Calculations on a Zr atom (in Cl2Zr; bonded to 2 Cl, and to 2 O of the surface) of the adsorbed product of the step O-H* + O-ZrCl3* → (O)2ZrCl2* + HCl (earlier: ZrCl4 binds at O-H and loses Cl as HCl) on amorphous SiO2 with a surface OH density of 4.1 nm⁻² (θ = 0.69 nm⁻²) with r2SCAN ΔSCF on r2SCAN+rVV10 geometries (remark: not checked against measurements; one small patch, and a learned potential made the glass; the surface is metastable, as it has a lower form; the product may have lower forms; less sure for a transition metal in a compound) yield a zirconium 3d5/2 core-electron binding energy shift (ΔCEBE) from Zr bonded to 4 Cl in gaseous ZrCl4 of -0.78 eV, a Zr 3d5/2 BE shift, initial-state part (reference: Zr bonded to 4 Cl in gas-phase ZrCl4) of -0.40 eV and a Zr 3d5/2 core-level shift minus its initial-state part, relative to Zr bonded to 4 Cl in gas-phase ZrCl4 of -0.38 eV.
With r2SCAN ΔSCF on r2SCAN+rVV10 geometries, we obtain for a surface Zr atom (bonded to 6 O, and to N of the adsorbate; 0.9 Å below the adsorbate-free surface's top heavy atom; one of 2 alike) beside intact adsorbed Hf(NMe2)4 on bare monoclinic ZrO2(-111) (coverage 0.75 per nm²) (remark: its lab check passed, but had no case like this; less sure for a transition metal in a compound) a Zr 3d5/2 BE shift from the substrate signal of -0.29 eV, an initial-state component of the Zr 3d5/2 binding energy shift with respect to the substrate line of -0.25 eV and a Zr 3d5/2 final-state shift vs. the substrate line of -0.04 eV.